Simulation summary

[r²SCAN] PbZrO4 in Pnc2, no. 30: ΔE_f = -2.3 eV per atom
[r²SCAN, with independent particles] hcp Ni in P63/mmc, no. 194: extinction coefficient κ of the film at a wavelength of 248 nm = 1.53, Re(ñ) of the film at 248 nm = 1.33
[rev-vdW-DF2] Pd2PtAg in Pmmm, no. 47: magnetic moment = 0.0 μ_B/atom
[r²SCAN+rVV10] CuHg2GaS4 in I-4, no. 82: magnetic moment = 0.0 μ_B/atom
[r²SCAN] Ho3ScO6 in R-3, no. 148: maximum zone-center phonon frequency without the nonanalytic correction = 646 cm^-1, scattering efficiency S of the strongest band at Raman shifts from 120 to 400 cm⁻¹ = 52.9 10⁻⁹ per cm and steradian, Raman area ratio A_peak/A_total (strongest peak within 120–400 cm⁻¹ over full spectrum) = 20 %, Raman efficiency summed over all non-longitudinal modes between 120 and 400 cm⁻¹ = 187.3 10⁻⁹ per cm and steradian
[r²SCANh] Rb2W(O2)4 in R-3c, no. 167: calculated electronic band gap = 3.9 eV
[HSE] ZnIn2Te4 in P2/m, no. 10: calculated electronic band gap = 1.1 eV; vs experiment: ZnIn2Te4 (phase not stated): band gap = 1.35 eV (300 K, indirect, unpolarized reflection)
[r²SCAN] Pb2HfZrO6 in Cm, no. 8, (010) surface plane: surface energy per unit area = 0.9 J/m^2
[r²SCAN] SmSbS in P4/nmm, no. 129, (001) surface plane: E_vac − E_F = 5.0 eV
[r²SCAN] ScMoGe in P-62m, no. 189 (remark: the magnetic order is undecided): maximum local magnetic moment = 0.65 Bohr magnetons, saturation magnetization = 0.17 T, abs((N_↑ − N_↓)/(N_↑ + N_↓)) at E_F = 20 %, magnetic energy difference ΔE = E_other − E_FM (lowest-energy other order) = 3 meV per magnetic atom
[HSE] Ge2Te3 in C2/c: calculated E_g (direct) = 1.58 eV
[Boltzmann equation in r²SCAN+rVV10, with Mg's mass set to 112.4] chalcopyrite MgSiAs2 in I-42d, no. 122, temperature: 300, mass of: Mg, mass: 112.4: relative coherence contribution to the lattice thermal conductivity at 300 K (BTE, r2SCAN, one element's mass changed) = 1.06 %, 4-phonon to total scattering rate ratio τ_4ph⁻¹/τ_tot⁻¹ for heat-carrying modes with one element's mass rescaled (phonon BTE, r2SCAN, 300 K) = 8.9 %, Λ_50 at 300 K (phonon BTE, r2SCAN, mass of one element changed) = 225.8 nm, BTE-calculated LTC along the a axis at 300 K using r2SCAN with one element assigned a different mass = 10.42 W/(m K), r2SCAN lattice thermal conductivity κ_lat in the b direction at 300 K from the Boltzmann transport equation with one element's mass altered = 10.42 W/(m K), phonon thermal conductivity in the c direction at 300 K from the BTE with r2SCAN force constants and one element assigned a different mass = 9.28 W/(m K)